DFT results

antipolar orthorhombic (Pbca) Hf0.5Zr0.5O2 with Ce on 6.25% of the cation sites, clamped to the polar phase's (001) plane at +3% biaxial strain, in its own lowest orientation, one quasi-random Hf15Zr15Ce2O64 cell by r²SCAN (remark: not checked against measurements) => shortest edge of the pseudocubic cell 4.933 Å, middle edge of the pseudocubic cell 5.231 Å, longest edge of the pseudocubic cell 5.445 Å
Ho-substituted Pbca ZrO₂ (antipolar orthorhombic), Ho/(all cations) = 18.8%, compensating O vacancy site fraction = 4.69%, 0 GPa, Zr₂₆Ho₆O₆₁ quasirandom supercell, single configuration by r2SCAN+rVV10 (remark: not checked against measurements; the antipolar phase is strongly distorted; a more distorted form of the stress-free antipolar phase is lower) => shortest edge of the pseudocubic cell 5.100 Å, middle edge of the pseudocubic cell 5.159 Å, longest edge of the pseudocubic cell 5.256 Å
tetragonal (P42/nmc) HfO2 with Mg on 6.25% of the cation sites and Mo on 6.25% of the cation sites, stress-free, one quasi-random Hf28Mg2Mo2O64 cell by LDA (remark: not checked against measurements; the tetragonal cell is distorted, and is tetragonal only on average) => shortest edge of the pseudocubic cell 5.019 Å, middle edge of the pseudocubic cell 5.019 Å, longest edge of the pseudocubic cell 5.092 Å
(Al, Cl)-codoped Hf₀.₅Zr₀.₅O₂ in the antipolar Pbca structure (6.25% cation and 3.12% anion substitution, respectively), 0 GPa, Hf₁₅Zr₁₅Al₂O₆₂Cl₂ quasirandom supercell, single configuration by PBEsol (remark: not checked against measurements) => shortest edge of the pseudocubic cell 5.003 Å, middle edge of the pseudocubic cell 5.076 Å, longest edge of the pseudocubic cell 5.257 Å